At the SevenNet-0 (machine-learned potential) level, rhombohedral Cd5 S1 Te4 (space group R3m) shows a volume of 34 Å³/atom. At the PBEsol+DMFT level, a neutral Si vacancy defect (Vac_Si) in cubic Mn2 Si1 Ta1 (space group Fm-3m) (32-atom cell) shows a largest long-lived d-shell local moment in the paramagnetic state of 1.125 μ_B and a max. instantaneous d moment of 2.160 μ_B. At the GGA-PBEsol level, a substitutional Zn impurity at the Tl site (Zn_Tl) in hexagonal thallous bromide (TlBr) (space group P6₃/mmc) (1 in 18) shows a substitution energy E_sub of 1.6 eV. According to GGA-PBEsol, a (11-20) slab of rhombohedral Al1 Ru4 Ta3 (space group R-3m) (8.7 Å film) has a WF of 4.7 eV. According to r2SCAN+rVV10, a neutral Sn vacancy defect (Vac_Sn) (site 3 of 3) in trigonal S6 Se2 Sn3 Ti1 (space group P3m1) (36-atom cell, from the pure elements) has an energy of formation of 4.8 eV. According to MACE-MPA-0 (machine-learned potential), antiperovskite Ti₃TlC has a Hill shear modulus of 79.07 GPa, a Young's modulus (Voigt–Reuss–Hill average) of 197.0 GPa, a c11 of 227.5 GPa, a c12 of 80.08 GPa, a c44 of 82.85 GPa and a VRH Poisson's ratio of 0.246. According to GGA-PBEsol, a substitutional Nb impurity at the Sn site (Nb_Sn) in monoclinic Cd1 Mg3 O8 Sn2 (space group C2/m) (1 in 4) (remark: doubtful: the moment doesn't fit the electron count, so bands are partly filled on this k-mesh) has a total magnetization of the cell of 0.625 μ_B and a largest on-site spin moment of 0.290 μ_B. According to r2SCAN+SOC, triclinic Ba9 In4 (space group P-1) has an average DOS within approximately ±0.4 eV of the Fermi level of 1.106 states/eV per atom. According to DFT-LDA, orthorhombic Ag3 Cu1 Li1 Zn4 (space group Imm2) has a calculated band gap of 0.0 eV. According to DFT-LDA, a substitutional Pb impurity at the Bi site (Pb_Bi) (site 2 of 2) in tetragonal Ag2 Bi2 O2 S1 Se1 (space group P4mm) (1 in 8) (remark: doubtful: it includes the strain energy of another functional's geometry) has a substitution energy E_sub of 0.4 eV. According to SCAN, triclinic Bi3 S4 Sb3 Te5 (space group P1) has a directionally averaged hole effective mass (harmonic mean) of 0.271 mₑ. According to mTASK, a (001) slab of monoclinic Bi1 O4 Y1 (space group P2/c) (8.2 Å film) has a VBM depth below vacuum of 7.4 eV. At the GGA-PBEsol level, tetragonal Co1 Pt4 (space group I4/m) shows a ΔH_f of 0.0 eV per atom. According to HSEsol, a (10-10) slab of trigonal Gd1 La2 O3 (space group P-3m1) (6.1 Å film) has an average DOS within approximately ±0.2 eV of the Fermi level of 0.288 states/eV per atom and a spin polarization around the Fermi energy of -30.92 %. At the r²SCAN level, hexagonal Ba1 Rh6 Si4 (space group P-6m2) shows a unit-cell edge length a of 7.097 Å and a lattice parameter c of 3.807 Å. According to rVV10, monoclinic aluminium monotelluride (AlTe) (space group C2/m) (remark: doubtful: it relaxed to a cell whose proportions differ from the given one's by over 8%) has a calculated band gap of 0.8 eV. At the GGA-PBEsol level, a neutral P vacancy in Pd8Zn2P (space group P4/mmm) (44-atom cell, from the pure elements) shows an energy of formation of 3.8 eV. According to r2SCAN+D4, a neutral Te vacancy defect (Vac_Te) (site 2 of 2) in monoclinic Al2 Cl1 I1 Te2 (space group Cm) (36-atom cell, from the pure elements) has an energy of formation of 2.8 eV. At the PET-OMat-S (machine-learned potential) level, tetragonal B2 N1 P1 (space group P-4m2) (remark: without LO-TO splitting) shows a highest optical phonon frequency at Γ of 945 cm^-1. According to GGA-PBEsol, a (10-10) slab of trigonal Au2 Ga2 Mg1 Sr1 (space group P-3m1) (7.7 Å film) has a WF of 3.5 eV. At the r²SCAN level, cubic B6 Fe3 Ni20 (space group Fm-3m) shows an average DOS within approximately ±0.4 eV of the Fermi level of 0.667 states/eV per atom, a spin polarization around the Fermi energy of -33.58 % and a largest on-site spin moment of 3.382 μ_B. At the HSEsol level, Zr11TiPdIn3 (space group P4mm) shows an average DOS within approximately ±0.4 eV of the Fermi level of 0.826 states/eV per atom. According to GGA-PBEsol, C substituting for Ge (next to 2 Ge, 2 Ta and 7 V) in Ta3V7Ge6 (space group P-62m) (1 in 12) has a substitution energy E_sub of 1.8 eV. According to r²SCAN, Sr2Mg2SiGe (space group P4mm) has an average DOS within approximately ±0.4 eV of the Fermi level of 0.081 states/eV per atom.